Q: What does revTPSS give for rhombohedral ordered Ga$_{0.75}$Al$_{0.25}$P (R3m, #160)?
A: The electron effective mass m* is 0.39 m_0.